First-principles data

At the dielectric-dependent PBE0 level, the 4H-SiC–a-Zr0.8Ho0.2O1.9 interface (remark: a learned potential made the glass; 4f levels left out) shows a calculated dielectric film band gap (Eg) of 5.679 eV.
At the dielectric-dependent PBE0 level, amorphous Ba2P2O7 on 4H-SiC (remark: a learned potential made the glass) shows a calculated dielectric film band gap (Eg) of 7.817 eV.
According to dielectric-dependent PBE0, the GaN–a-La0.7Mg0.3O1.35 interface (remark: a learned potential made the glass) has a calculated dielectric film band gap (Eg) of 5.188 eV.
According to dielectric-dependent PBE0, amorphous Si0.9B0.1O1.95 on monolayer WSe2 (remark: a learned potential made the glass; this method failed its lab check) has a calculated dielectric film band gap (Eg) of 10.020 eV.
According to dielectric-dependent PBE0, amorphous Si0.8Sr0.2O1.8 on GaN (remark: a learned potential made the glass) has a calculated dielectric film band gap (Eg) of 8.194 eV.
At the dielectric-dependent PBE0 level, amorphous La0.7Ti0.3O1.41N0.16 on GaN (remark: a learned potential made the glass) shows a calculated dielectric film band gap (Eg) of 4.830 eV.
At the dielectric-dependent PBE0 level, the GaN–a-P2Si2O9 interface (remark: a learned potential made the glass) shows a calculated dielectric film band gap (Eg) of 9.200 eV.
According to dielectric-dependent PBE0, the Ge7Sn–a-Hf0.9Si0.1O2 interface (remark: a learned potential made the glass; this method failed its lab check) has a calculated dielectric film band gap (Eg) of 6.480 eV.
According to dielectric-dependent PBE0, the single-layer WSe2–a-HfSiO4 interface (remark: a learned potential made the glass; this method failed its lab check) has a calculated dielectric film band gap (Eg) of 7.560 eV.
According to dielectric-dependent PBE0, the 4H-SiC–a-Ta0.7La0.3O2.2 interface (remark: a learned potential made the glass) has a calculated dielectric film band gap (Eg) of 5.723 eV.
According to dielectric-dependent PBE0, amorphous Nb0.6Ta0.4O2.5 on Ge (remark: a learned potential made the glass; this method failed its lab check) has a calculated dielectric film band gap (Eg) of 5.055 eV.
At the dielectric-dependent PBE0 level, amorphous Ba0.7Sc0.3O1.15 on GaAs (remark: a learned potential made the glass; this method failed its lab check) shows a calculated dielectric film band gap (Eg) of 4.461 eV.
At the dielectric-dependent PBE0 level, the GaN–a-Hf0.8Er0.2O1.9 interface (remark: a learned potential made the glass; 4f levels left out) shows a calculated dielectric film band gap (Eg) of 6.235 eV.
According to dielectric-dependent PBE0, amorphous Al0.5B0.5O0.6N0.6 on Si (remark: a learned potential made the glass; this method failed its lab check) has a calculated dielectric film band gap (Eg) of 5.808 eV.
According to dielectric-dependent PBE0, the 4H-SiC–a-Sc2Ti2O7 interface (remark: a learned potential made the glass) has a calculated dielectric film band gap (Eg) of 5.086 eV.
At the dielectric-dependent PBE0 level, the Si–a-Sr0.6Si0.4O1.4 interface (remark: a learned potential made the glass; this method failed its lab check) shows a calculated dielectric film band gap (Eg) of 6.369 eV.
According to dielectric-dependent PBE0, the GaN–a-Hf0.7Ca0.3O1.7 interface (remark: a learned potential made the glass) has a calculated dielectric film band gap (Eg) of 6.315 eV.
At the dielectric-dependent PBE0 level, the GaN–a-Ti0.7Al0.3O1.85 interface (remark: a learned potential made the glass) shows a calculated dielectric film band gap (Eg) of 5.290 eV.
According to dielectric-dependent PBE0, amorphous Al0.8Ti0.2O1.6 on Si3Ge (remark: a learned potential made the glass; this method failed its lab check) has a calculated dielectric film band gap (Eg) of 6.313 eV.
According to dielectric-dependent PBE0, amorphous Al0.5B0.5O1.09N0.27 on GaN (remark: a learned potential made the glass) has a calculated dielectric film band gap (Eg) of 6.955 eV.
According to dielectric-dependent PBE0, amorphous Sc0.8Ta0.2O1.24N0.31 on Si3Ge (remark: a learned potential made the glass; this method failed its lab check) has a calculated dielectric film band gap (Eg) of 4.624 eV.
At the dielectric-dependent PBE0 level, the GaN–a-Si0.9Zr0.1O2 interface (remark: a learned potential made the glass) shows a calculated dielectric film band gap (Eg) of 9.391 eV.
According to dielectric-dependent PBE0, amorphous Si1O0.44N1.04 on Ge (remark: a learned potential made the glass; this method failed its lab check) has a calculated dielectric film band gap (Eg) of 5.788 eV.
At the dielectric-dependent PBE0 level, the Ge–a-P0.9Ga0.1O2.4 interface (remark: a learned potential made the glass; this method failed its lab check) shows a calculated dielectric film band gap (Eg) of 8.883 eV.